Computed values

When the strontium gallium titanium oxide Sr3Ga10TiO20 in #12 is calculated with r2SCAN, the distance to the convex hull is 15 meV atom⁻¹, the atomization energy per atom is 5.23 eV per atom and the mass per unit volume is 5.04 g/cc.